First-principles data

Q: What does DFT-LDA give for Bi1 C2 V1 [P3m1, no. 156]?
A: The density of states within about 0.4 eV of the Fermi energy is 0.473 states/eV per atom.